Simulation summary

Q: What does HSE give for an O atom (bonded to 1 Ga at 1.94 Å, 2 In at 2.20 to 2.24 Å and 1 Hf at 2.37 Å; 4.3 Å from the defect's centre; 1.1 Å into the amorphous In3GaZn2O8 from the interface) at an O vacancy (charge +2; 0.5 Å into the amorphous In3GaZn2O8 from the interface) in a stack of a-HfO$_2$/a-In$_3$GaZn$_2$O$_8$ stack (remark: one small model of the interface; includes a wider rearrangement of the stack)?
A: The intrinsic-atomic-orbital (IAO) charge of O (ground state) is -0.84 e.

Task: estimate the HSE result for an O atom (bonded to 3 Si at 1.73 to 1.96 Å; 0.4 Å from the defect's centre; 1.1 Å into the 4H-SiC from the interface) at a C vacancy (charge 0; 0.8 Å into the 4H-SiC from the interface) in a stack of heterostructure of SiO$_2$ on 4H-SiC with (11-20) substrate orientation (remark: one small model of the interface; atoms move off their sites).
Answer: intrinsic-atomic-orbital (IAO) charge of O (ground state) -0.81 e

Task: estimate the HSE result for an added O atom (bonded to 2 Si at 1.64 to 1.68 Å with an angle of 147°; at the interface) at a Si dangling bond (backed by three Si, a model of the Pb1 centre) with added O (charge +1; 0.5 Å into the Si from the interface) in a stack of Si$_4$O$_5$N$_2$ on (001) silicon (remark: one small model of the interface).
Answer: intrinsic-atomic-orbital (IAO) charge of O (ground state) -0.88 e